With r²SCAN, we obtain for the (001) surface of Ruddlesden-Popper Sr2HfO4 (I4/mmm) an ionization potential of 4.52 eV.

Calculations on rhombohedral Ca2Pd6Si (R-3m, #166) with r²SCAN yield a shear elastic modulus of 25 GPa and a Young's modulus E of 71 GPa.

With derived from HSE06+D3, and from the study of doping limits (r²SCAN, against HSE06's band edges), we obtain for tetragonal Li2MgSiTe4 (I-4, #82) a doping-limit window width of 0.62 eV.

Calculations on monoclinic Fe3NiPt2 (C2/m, #12) with r²SCAN yield a bulk modulus of 203 GPa.

With rev-vdW-DF2, we obtain for monoclinic TlGa5O8F2 (C2/m, #12) a volume per atom of 11.6 Å³/atom.

With r²SCAN, we obtain for ScTi4N4 (I4/m) a volume per atom of 10.9 Å³/atom.

With the RPA on the rivals' mixture (on r²SCAN's orbitals), we obtain for ZrAuIn (F-43m) a RPA energy with respect to decomposition products of -21 meV per atom.

Calculations on the (10-1) facet of beta-strontium orthosilicate (P21/c, #14) with r²SCAN yield a surface energy σ of 0.90 J/m^2.

With r²SCAN, we obtain for Nd3BeAlSe3S4 (P63mc) a bulk modulus of 63 GPa.

Calculations on rhombohedral TlPbIn9Hf3(BO3)14 (R3, #146) with r²SCAN yield a bulk modulus of 126 GPa.

Calculations on Zn7Be24GeTe32 (R3m) with r²SCANh yield a theoretical energy gap including spin-orbit interaction of 2.10 eV, a density ρ of 5.20 g/cm3 and a ΔE vs. competing phases of 45 meV per atom.

Calculations on the (0001) facet of hexagonal Na2Nb3O6 (P63/mcm, #193) with r²SCAN yield a work function Φ of 1.27 eV.